Simulation summary

[a mean-field microkinetic model on r²SCAN+rVV10//rev-vdW-DF2 (worse than guessing on published processes)] Co growth on Co(0001) by thermal ALD, half-cycle A: Co(CO)3(NO), half-cycle B: O3, doses: 10 Pa for 2 s then 100 Pa for 10 s, with 5 s purges (remark: this model missed its lab check; the growth of metal is probably false, as such processes give oxides; the model has no sink for the precursor's carbon, so any that stays limits growth; unlimited, CVD-like growth from an endless supply of gas, with solid CoN (which is unstable to its elements at 300 °C, and so stands for an impure film) favoured): net areal density of Co atoms added per cycle at 200 °C = 10 atoms/nm², net areal density of Co atoms added per cycle at 300 °C = 3700 atoms/nm², net areal density of Co atoms added per cycle at 400 °C = 110000 atoms/nm²